At the r2SCAN+rVV10//rev-vdW-DF2 level, the reaction of adsorbed MoO(NH₂)Cl₃ with adsorbed H to produce adsorbed MoO(NH₂)Cl₂ and HCl on the Mo/N-terminated (001) surface of β-Mo₂N (remark: the same calculation in rev-vdW-DF2 missed its lab check; close to its periodic image, so may depend on the cell's size; probably too high; only an estimate, as no saddle converged) shows a barrier height from the separately adsorbed reactants of 1.38 eV. According to RPBE//rev-vdW-DF2, the reaction CoCp2* + O* → Co(cyclo[CCHCHCHCH])(Cp)* + OH* on Co(0001) has a barrier height from the separately adsorbed reactants of 1.11 eV. At the optB88-vdW//rev-vdW-DF2 level, the reaction between adsorbed Al(CH₃CH(CH₂)CH₃)2 and adsorbed Ta(CH₃)₃Cl₂ yielding Al(CH₃CH(CH₂)CH₃)2Cl and Ta(CH₃)₃Cl adsorbates on aluminum-terminated Al₃Ta(110) (remark: the same calculation in rev-vdW-DF2 missed its lab check; an adsorbed state has a lower form, perhaps behind a barrier; a lower minimum lies just before the saddle; further bonds break past the saddle; the top lies below the separated reactants or products) shows a barrier height from the separately adsorbed reactants of -0.58 eV. At the rev-vdW-DF2 level, c-[CH(O)CH₂CH₂CHCHCH₂CH₂CH]* + O* → c-[CCH₂CH₂CH(O)CHCH₂CH₂CH]* + OH* on Ru(0001) (remark: this method missed its lab check) shows a barrier height from the separately adsorbed reactants of 1.21 eV. According to RPBE//rev-vdW-DF2, the Mo(110) surface reaction step CH₃CH₂OH(s) + N(CH₃)₂(s) → HN(CH₃)₂(s) + CH₃CH₂O(s), with (s) denoting an adsorbed surface species has a barrier height from the separately adsorbed reactants of 0.44 eV. At the r2SCAN+rVV10//rev-vdW-DF2 level, CH₃C(O)CHCHCHCH* + O* -> CH₃C(O)CHCCHCH* + OH* on Ir (111) (remark: the same calculation in rev-vdW-DF2 missed its lab check) shows a barrier height from the separately adsorbed reactants of 1.59 eV. According to rev-vdW-DF2, CH₃C(O)NC* + O* -> CH₂C(O)NC* + OH* on Ni (111) (remark: this method missed its lab check) has a barrier height from the separately adsorbed reactants of 1.25 eV. At the rev-vdW-DF2 level, Rh(CH₂CHCH₂)₂* + O* -> Rh(CH₂CHCH₂)* + CH₂CHCH₂O* on Rh (111) (remark: this method missed its lab check; only an estimate, as no saddle converged) shows a barrier height from the separately adsorbed reactants of 1.34 eV. At the rev-vdW-DF2 level, MoBr* + H* → Mo* + HBr* on Mo₃Si (110), Si-terminated surface (remark: this method missed its lab check; only an estimate, as no saddle converged) shows a barrier height from the separately adsorbed reactants of 1.90 eV. According to rev-vdW-DF2, the surface reaction AlH(CH₃)₂Cl* + Ti(CH₃)Cl₂* → Ti(CH₃)₂Cl₂* + AlH(CH₃)Cl* on the Al-terminated γ-TiAl(110) surface (remark: this method missed its lab check; a bond is so stretched that an adsorbate may be little more than its pieces; close to its periodic image, so may depend on the cell's size; a lower path, on which other bonds change too, may exist; the barrier may be far too high, as the path may not begin at the reactant's lowest pose; only an estimate, as no saddle converged) has a barrier height from the separately adsorbed reactants of 0.76 eV. At the RPBE//rev-vdW-DF2 level, NH₃* + I* → NH₂* + HI* on Si-terminated RhSi(011) (MnP-type, b < a < c) shows a barrier height from the separately adsorbed reactants of 1.22 eV. According to rev-vdW-DF2, the reaction H₂* + Br* → HBr* + H* on Si-terminated tetragonal MoSi₂(112) (remark: this method missed its lab check) has a barrier height from the separately adsorbed reactants of 1.01 eV. According to rev-vdW-DF2, the reaction Al(CH3CH(CH2)CH3)3I* + Cu* → Al(CH3CH(CH2)CH3)2I* + Cu(CH3CH(CH2)CH3)* on Al-terminated θ-CuAl2(001) (remark: this method missed its lab check; the surface itself rearranges; the saddle is only one stage's, and another may be higher; DFT didn't follow the whole path; the saddle is mainly another motion than the bond's breaking) has a barrier height from the separately adsorbed reactants of 0.48 eV. At the RPBE//rev-vdW-DF2 level, NH* + O* → OH* + N* on an Si-terminated TaSi₂(101̄2) slab (remark: the surface itself rearranges) shows a barrier height from the separately adsorbed reactants of 1.19 eV. At the r2SCAN+rVV10//rev-vdW-DF2 level, the reaction Ni(tmeda)Cl2* + Al(C2H5)3* → Ni(tmeda)Cl* + Al(C2H5)3Cl* on Al/Ni-terminated NiAl(110) (tmeda: tetramethylethylenediamine) (remark: the same calculation in rev-vdW-DF2 missed its lab check; only an estimate, as no saddle converged; further bonds break past the saddle) shows a barrier height from the separately adsorbed reactants of 0.60 eV. At the RPBE//rev-vdW-DF2 level, the reaction CH3N(CH3)CH2C(CH3)(O)O* + O* → CH3N(CH2)CH2C(CH3)(O)O* + OH* on Cu(111) shows a barrier height from the separately adsorbed reactants of 0.86 eV. According to r2SCAN+rVV10//rev-vdW-DF2, the reaction Ir(EtCp)* + H* → Ir* + EtCpH* on Si-terminated IrSi(011) (axes b < a < c) (EtCpH: 1-ethylcyclopentadiene) (remark: the same calculation in rev-vdW-DF2 missed its lab check; the saddle is only one stage's, and another may be higher; a much lower path may exist; DFT didn't follow the whole path) has a barrier height from the separately adsorbed reactants of 2.86 eV. At the optB88-vdW//rev-vdW-DF2 level, the reaction between adsorbed Al(CH₃CH(CH₂)CH₃)2 and adsorbed RuCl₄ yielding Al(CH₃CH(CH₂)CH₃)2Cl and RuCl₃ adsorbates on aluminum-terminated RuAl(100) (remark: the same calculation in rev-vdW-DF2 missed its lab check; the barrier may be too low, as DFT didn't follow the whole path) shows a barrier height from the separately adsorbed reactants of 0.10 eV.